First-principles data

According to r2SCAN, the Σ57 (227)[1-10] symmetric tilt grain boundary in CsCl-type NiAl has a largest interstitial void radius, measured to the nearest nucleus of 2.04 Å.

According to r2SCAN, the Σ53 (6-41)[11-2] symmetric tilt grain boundary in bcc Ta (remark: may depend on the cell's size) has a largest interstitial void radius, measured to the nearest nucleus of 2.17 Å.

At the r2SCAN level, Σ5 (210)[001] STGB in fcc Cu shows a largest interstitial void radius, measured to the nearest nucleus of 2.02 Å.

According to r2SCAN, the fcc Rh Σ11[1-10](77-1)/(-5-57) ATGB has a largest interstitial void radius, measured to the nearest nucleus of 2.11 Å.

According to r2SCAN, the bcc W Σ3[1-10](77-8)/(-1-14) ATGB has a largest interstitial void radius, measured to the nearest nucleus of 2.14 Å.

At the r2SCAN level, the asymmetric 48.6° grain boundary (2 -5 0)/(-14 -1 8) (Σ87) in fcc Ir shows a largest interstitial void radius (void center to nearest nucleus) of 2.24 Å.

At the r2SCAN level, the asymmetric 43.2° grain boundary (5 -8 4)/(-10 -2 1) (Σ35) in fluorite NiSi2 shows a largest interstitial void radius (void center to nearest nucleus) of 2.46 Å.

According to r2SCAN, the Σ77 (8-23)[11-2] symmetric tilt grain boundary in CsCl-type RhAl has a largest interstitial void radius, measured to the nearest nucleus of 2.25 Å.

According to r2SCAN, the Σ9 (771)/(-5-57)[1-10] asymmetric tilt grain boundary in diamond-cubic C (remark: a lower structure may exist) has a largest interstitial void radius, measured to the nearest nucleus of 1.85 Å.

At the r2SCAN level, the asymmetric 43.2° grain boundary (5 -8 4)/(-10 -2 1) (Σ35) in CsCl-type IrAl shows a largest interstitial void radius (void center to nearest nucleus) of 2.15 Å.

According to r2SCAN, the asymmetric 45.0° tilt grain boundary about [110], (-2 2 7)/(-5 5 3) in bcc Mo has a largest interstitial void radius (void center to nearest nucleus) of 2.16 Å.

According to r2SCAN, the Σ99 (771)[1-10] symmetric tilt grain boundary in diamond-cubic Ge (remark: a lower structure may exist; may depend on the cell's size) has a largest interstitial void radius, measured to the nearest nucleus of 2.84 Å.